crystal & system & method & remark & core-level Ge 3d5/2 binding energy (from the vacuum level of the adsorbate-free surface, calibrated to one measured line) [eV] & core-level Ge 3d5/2 binding-energy shift (relative to the substrate's own line) [eV] \\
\hline
clean Ge(100)-p(2×2) with buckled dimers & surface Ge atom (bonded to 3 Ge, and to Si of the adsorbate; 0.5 Å below the adsorbate-free surface's top heavy atom) beside reacted Si2Cl6 (split into Cl5Si2 (on Ge) and Cl (on Ge)), surface coverage 0.78 nm⁻² & PBEsol ΔSCF on r2SCAN+rVV10 geometries & its lab check passed, but had no case like this; a 3p hole stands in for the 3d one; other products may be lower & 33.95 & 0.13 \\